Compound & Space group & Functional & Theoretical energy band gap [eV] \\
\hline
BaAg$_2$Te$_2$ & P$\bar{3}$m1, no. 164 & HSE06 & 1.81 \\
Sr$_2$Cu$_2$Ga$_3$ & C2/m, no. 12 & r2SCAN & 0.00 \\